First-principles data

With PET-MAD-S 1.6 (machine-learned potential), we obtain for TaNbV2C3 (space group R3m, rhombohedral) a K0 of 218 GPa.
Calculations on Lu2TaNbSe8 (space group C2) with PET-OMat-S (machine-learned potential) yield a K0 of 59 GPa.